DFT results

Calculations on O vacancy near the amorphous SiO2/amorphous InGaZnO4 interface (depth in a-SiO2 = 0.1 Å, relative to interface 2) with HSE06 hybrid DFT (remark: one site in one model; shallow levels aren't counted; a nearby site is lower; a lower state of another sort isn't counted) yield a stable charge state q at EF = EV (amorphous InGaZnO4) of 2 e and a stable defect charge for the Fermi level at the bottom of the conduction band of amorphous InGaZnO4 of 0.00 e.